crystal & space group & case & functional & result \\
\hline
orthorhombic B$_{7}$N$_{3}$P$_{3}$As & Imm2, #44 & uniaxially strained by +0.8% along [001] & GFN1-xTB (tight binding) & strain energy per atom 0.663 meV per atom; uniaxial tensile stress (negative in compression) 2.836 GPa \\
Ga3Al5As8 & Cm & +2.25% uniaxial strain along [001] & GFN1-xTB (tight binding) & strain energy per atom 2.750 meV per atom; uniaxial tensile stress (negative in compression) 1.738 GPa \\
monoclinic GaAl$_{3}$P$_{2}$Sb$_{2}$ & Cm, #8 & ε$_{biax}$ = +2% in the (001) plane & PET-OMat-S (machine-learned potential) & strain energy per atom 6.712 meV per atom; mean biaxial stress (tension positive) 2.082 GPa \\
tetragonal Fe$_{5}$B$_{2}$Si & I4/mcm, #140 & uniaxially strained by +1.6% along [100] & MACE-MPA-0 (machine-learned potential) & strain energy per atom 1.767 meV per atom; uniaxial tensile stress (negative in compression) 3.663 GPa \\
monoclinic CuHg$_{2}$AlSe$_{4}$ & Cm, #8 & uniaxially strained by +1% along [001] & WC & strain energy per atom 0.288 meV per atom; uniaxial tensile stress (negative in compression) 0.403 GPa \\
orthorhombic Sc$_{3}$CuO & Cmcm, #63 & uniaxially strained by +2% along [100] & PET-OMat-S (machine-learned potential) & strain energy per atom 2.219 meV per atom; uniaxial tensile stress (negative in compression) 2.167 GPa \\
tetragonal ZrWCoSi$_{2}$ & I$\bar{4}$m2, #119 & (001) in-plane biaxial strain of +3%, no out-of-plane cell relaxation & MACE-MPA-0 (machine-learned potential) & strain energy per atom 27.95 meV per atom; mean biaxial stress (tension positive) 9.188 GPa \\
Zr3PdSi3 & C2/m & +4.5% biaxial strain in the (001) plane & PET-OMAD-S (machine-learned potential) & strain energy per atom 50.38 meV per atom; mean biaxial stress (tension positive) 10.05 GPa \\
orthorhombic AuCu$_{5}$ & Pmmn, #59 & uniaxially strained by +1.5% along [001], zero transverse strain & PET-OMat-S (machine-learned potential) & strain energy per atom 1.684 meV per atom; uniaxial tensile stress (negative in compression) 2.727 GPa \\
triclinic C$_{5}$H$_{13}$N$_{3}$O$_{3}$ & P$\bar{1}$, #2 & ε$_{biax}$ = +2% in the (001) plane & r²SCAN+D3(BJ) & strain energy per atom 0.852 meV per atom; mean biaxial stress (tension positive) 0.807 GPa \\
rhombohedral GaAl$_{3}$As$_{4}$ & R3m, #160 & ε$_{biax}$ = -3% in the (0001) plane & GFN1-xTB (tight binding) & strain energy per atom 17.33 meV per atom; mean biaxial stress (tension positive) -4.338 GPa \\
rhombohedral Hg$_{4}$ZnSe$_{2}$Te$_{3}$ & R3m, #160 & +4.5% [0001]/[1$\bar{1}$00] shear strain & PBEsol & strain energy per atom 2.622 meV per atom; σ$_{shear}$ 0.601 GPa \\